## neutral V atom interacting with a neutral La atom in vacuum, pair energy minus the sum of the isolated-atom energies, lowest state found
scalar-relativistic LDA results
remark: not checked against measurements
pair potential V(r) at r = 2.2 Å: -3.738 eV

## one Zr atom on a free-standing trigonal-prismatic (1H) MoS2 monolayer lacking one S atom in the upper face and the S atom directly beneath it, at the transition state for crossing the sheet
r2SCAN+rVV10 results
absolute out-of-plane displacement from the sheet mid-plane: 0.00 Å
Bader charge of Zr: 1.31 e
Hirshfeld-partitioned spin magnetization on Zr: 0.00 Bohr magnetons
N↑ − N↓: 0 Bohr magnetons
shortest Zr–Mo distance d_min: 2.41 Å
shortest Zr–S distance d_min: 2.72 Å

## [Ge(C6H6O7)(OH)2(H2O)2] in water, octahedral, singlet, ligand bound by 1 alcohol O and 1 carboxyl O, protonated at carboxyl O ×2; ligand, in any protonation state: citrate
B3LYP-D4/C-PCM with 12 explicit outer waters results
mean bond length from Ge to the ligand's alcohol O: 1.876 Å
average Ge–O(carboxyl) bond length: 1.960 Å
⟨r(Ge–OOH)⟩: 1.841 Å
average Ge–Ow bond distance: 1.995 Å
total number of HBs donated to the outer solvating waters: 7
no. of H-bonds accepted from outer H₂O: 6

## elementary step IrF* → Ir* + F* on Ir(111) in the presence of 7.8 preadsorbed O* per nm², simulation cell of 1.03 nm² in the surface plane
harmonic transition-state theory on optB88-vdW//rev-vdW-DF2 results
remark: the same calculation in rev-vdW-DF2 missed its lab check on clean surfaces' barriers; the barrier may be too high, as the path starts above the reactants' lowest state
log10(k1/s⁻¹), forward step, T = 200 °C: 3.0
log10(k1/s⁻¹), forward step, T = 300 °C: 4.7
log10(k1/s⁻¹), forward step, T = 400 °C: 5.8
300 °C reverse rate constant per site at unit coverages, log10(k/s⁻¹): 6.2